Computed values

Calculations on Ca3ZnMnO6 (R-3c) with DFT-r2SCAN yield an energy of formation of -2.68 eV/atom.
Calculations on Ti6O11 (C2/m) with DFT-r2SCAN yield an energy of formation of -3.27 eV/atom. In the lab, Ti6O11 (P-1) shows a formation enthalpy of -5248.1 kJ/mol (298 K).
Calculations on Ru2Si3 (Pbcn) with r2SCAN+rVV10 yield an energy of formation of -0.63 eV/atom.
Calculations on Ta4W5 (I4/mmm) with DFT-r2SCAN yield an energy of formation of -0.10 eV/atom.
Calculations on CaIrIn4 (Pmma) with DFT-r2SCAN yield an energy of formation of -0.47 eV/atom.
With DFT-r2SCAN, we obtain for Na2LiAgO2 (Ibam) an energy of formation of -1.22 eV/atom.
With r2SCAN+rVV10, we obtain for Si5C5H2 (P-3m1) an energy of formation of -0.26 eV/atom.
With DFT-r2SCAN, we obtain for Al35SbB12N48 (P1) an energy of formation of -1.27 eV/atom.